We ran r2SCAN on the neutral point defect V_{Au} (14-fold site) in monoclinic Cu4Au8Ba (C2/m) (26-atom cell) and found that its average DOS within approximately ±0.4 eV of the Fermi level is 0.249 states/eV per atom.